- Cs2TiI5 (space group I4mm, tetragonal): r2SCAN+U+rVV10 mean Bader effective charge Q_B of Cs 0.84 e, mean Bader effective charge Q_B of Ti 1.61 e, mean Bader effective charge Q_B of I -0.66 e
- CrMn2Pd9 (space group P4/mmm, tetragonal): DFT-r2SCAN electric field gradient (EFG) V_zz at chromium nuclei 0.50 ×10²¹ V/m², EFG asymmetry (Cr) 0.00, Cr quadrupolar coupling magnitude 1.80 MHz, highest NQR transition frequency for Cr 0.900 MHz, electric field gradient (EFG) V_zz at manganese nuclei -0.06 ×10²¹ V/m², EFG asymmetry (Mn) 0.00
- CoInTeO6 (space group P312): r2SCAN+U effective hole mass parallel to the ab plane 4.5 m_0, hole effective mass along the c axis 2.0 m_0
- Sr3Ni2Cu4P6 (space group Immm, orthorhombic): DFT-r2SCAN optical reflectivity R at 450 nm 30 %, optical reflectivity R at 550 nm 37 %, optical reflectivity R at 633 nm 47 %, optical reflectivity R at 650 nm 48 %